Computed values

Calculations on tetragonal potassium zinc phosphide (KZnP) (P4/nmm) with r²SCAN yield a net magnetization of 0.00 μB/atom.
Calculations on rhombohedral ZnGa4As4S (R3m) with r²SCAN yield a net magnetization of 0.00 μB/atom.
With r²SCAN+rVV10, we obtain for monoclinic ZnN4H8Cl2 (C2/m) a net magnetization of 0.00 μB/atom.
Calculations on monoclinic CuAuIn2Te2Se2 (C2) with r²SCAN+rVV10 yield a net magnetization of 0.00 μB/atom.
Calculations on hexagonal gadolinium nickel telluride (Gd6NiTe2) (P-62m) with r²SCAN yield a net magnetization of 5.30 μB/atom.
Calculations on orthorhombic lutetium silver selenide (LuAgSe2) (P2_12_12_1) with HSE yield a net magnetization of 0.00 μB/atom.
With GGA-PBEsol, we obtain for YNi2Ga5 (Immm) a net magnetization of 0.00 μB/atom.
With r²SCANh, we obtain for orthorhombic calcium orthostannate (Ca2SnO4) (Pbam) a net magnetization of 0.00 μB/atom.
Calculations on tetragonal copper cadmium gallium selenide (CuCd2GaSe4) (I-42m) with r²SCAN yield a net magnetization of 0.00 μB/atom.
With r²SCAN, we obtain for GePN3 (Cc) a net magnetization of 0.00 μB/atom.
With r²SCANh, we obtain for rhombohedral lithium niobium oxide (Li2Nb4O11) (R-3c) a net magnetization of 0.00 μB/atom.
Calculations on Ni3RhGa4 (P4/mmm) with GGA-PBEsol yield a net magnetization of 0.00 μB/atom.
Calculations on TlLaTe2 (R-3m) with r²SCAN+rVV10 yield a net magnetization of 0.00 μB/atom.
Calculations on CaAg2SnS4 (P-42m) with r²SCAN yield a net magnetization of 0.00 μB/atom.
With r²SCAN, we obtain for orthorhombic CN (Pnnm) a net magnetization of 0.00 μB/atom.
Calculations on ilmenite sodium bismuthate with HSE06+D3 yield a net magnetization of 0.00 μB/atom.